Simulation summary

When (dimethylamino)dimethyl(octyl)silane adsorbed on amorphous SiO2 film surface with an areal OH density of 4.1/nm² (slab cell with a surface area of 2.90 nm²) is calculated with transition-state theory on optB88-vdW//r²SCAN+rVV10 (remark: not checked against measurements; crowded by its periodic images; one patch of a glass that a learned potential made; the slab has a lower form), the kB T² d ln k_des/dT for molecular desorption at 250 °C is 1.60 eV, the common logarithm of k_des in s⁻¹ for the molecularly adsorbed species leaving intact at 150 °C is 1.0, the common logarithm of k_des in s⁻¹ for the molecularly adsorbed species leaving intact at 250 °C is 4.6, the common logarithm of k_des in s⁻¹ for the molecularly adsorbed species leaving intact at 350 °C is 7.1 and the common logarithm of k_des in s⁻¹ for the molecularly adsorbed species leaving intact at 450 °C is 8.9.